Calculated properties

| Compound | Case | Functional | Remark | Energy change on reaction, starting from the free gas and the gas-free glass (negative when favoured) [eV] |
|---|---|---|---|---|
| B/P co-doped amorphous silica (3 B and 2 P per 14 Si, Si28B6P4O75 supercell) | reaction P-O + CH3OH → P-OCH3 + H-O of one molecule with one P-O bond, attack on P in one PO4 unit, breaking a representative 1.57 Å bond to the O that bridges 1 P and 1 Si at 123° | r²SCAN on r²SCAN+rVV10 geometries | the same calculation in r2SCAN+rVV10 missed its lab check on reaction energies; the glass is a bond-switching model | 0.32 |